Compound; Symmetry; System; Method; Remark; Result
paraelectric SbSI; -; neutral Sb vacancy, 24 atoms/cell; r²SCAN+D3(BJ); -; "average outward breathing displacement of the defect's nearest neighbours -0.367 Å; maximum atomic displacement in the host lattice 0.923 Å"
ordered Mg0.25Cd0.5Zn0.25Te; I-4; -; PBE; -; formation enthalpy -0.56 eV atom⁻¹
Ca2CuO2Br2; I4/mmm; sheet, 1 layer; r²SCAN+D3(BJ); -; average DOS within approximately ±0.2 eV of the Fermi level 0.114 states/eV per atom
TiMo; Cmmm; (010) facet, 13.9 Å thick film; MS2; -; work function Φ 4.75 eV
Ti2MoSi6; C222; (001) surface, 6.5 Å film; r2SCAN; -; average DOS within approximately ±0.2 eV of the Fermi level 0.792 states/eV per atom
Ga2AlSb3; Imm2; -; HSE06@PBE; -; calculated direct band gap 1.072 eV
LaBiPb2; P4/mmm; -; MACE-MPA-0 (machine-learned potential); -; Debye temperature Θ_D from the average sound velocity 126.2 K
Cs3SrPb2Cl9; P-3m1; -; r2SCAN; -; electron effective mass 0.52 m₀
c-BP; -; (110) facet, 12.8 Å thick film; LDA; -; VBM depth below vacuum 5.66 eV
rutile MnF2; P42/mnm; (001) facet, 9.9 Å thick film; PBEsol; not the ground state; "mean nearest-neighbour (NN) spacing 2.022 Å; slab thickness d between the centres of the outermost atoms 8.141 Å; shortest interatomic distance d_min 1.920 Å"
Zr2VC3; Immm; -; r2SCAN; doubtful: it includes the strain energy of another functional's geometry; mixing energy relative to ZrC and VC in the Fm-3m structure 146.6 meV/atom
ordered InGa0.5Al0.5O3; Cm; neutral O vacancy (site 1 of 6), 30 atoms/cell; PBEsol+D3(BJ); -; "calculated widest band gap in the vicinity of the Fermi level 1.581 eV; calculated ε(lowest unoccupied) − ε(highest occupied) 1.581 eV"